Simulation summary

Calculations on YOF [P21/c] with r2SCAN meta-GGA yield a b-axis hole effective mass of 1.1 m_0 and a c-axis hole effective mass of 1.7 m_0.
Calculations on C₈H₆CrO₄ [P-1] with r²SCAN+rVV10 yield a number of electrons in occupied 2p states per O atom of 4.4 and an O 2p-band center vs. VBM (occupied states) of -6.27 eV.
With r2SCAN meta-GGA, we obtain for intermetallic La₂PdAu₃Zn₄ [P-4m2] an E_f of -0.63 eV/atom.
With r²SCAN+rVV10, we obtain for RbRhIrSb2 [I-4m2] a ⟨q_Bader⟩(Rb) of 0.75 e, a ⟨q_Bader⟩(Rh) of -0.40 e, a ⟨q_Bader⟩(Ir) of -0.74 e and a ⟨q_Bader⟩(Sb) of 0.19 e.
With r²SCAN shifted to the HSE06 gap, we obtain for Na₃Pm₂B₃O₉ [Amm2] a zero-frequency electronic refractive index of 1.71, an optical permittivity ε_opt of 2.94, a RI at 589 nm of 1.73, a long-wavelength birefringence of 0.017, an optical birefringence at 589 nm of 0.018 and an Abbe's number of 55.
With r2SCAN meta-GGA, we obtain for HfOS [P213] a stiffness matrix element C11 of 236 GPa, a stiffness matrix element C12 of 109 GPa and a stiffness matrix element C44 of 65.8 GPa.
With r²SCAN+U, we obtain for BaCoNpO5 [C2/c] an E_f of -2.67 eV/atom.
With r²SCAN+rVV10, we obtain for HgAg₂SiTe₄ [I-42m] an electron band mass of 0.06 m_0.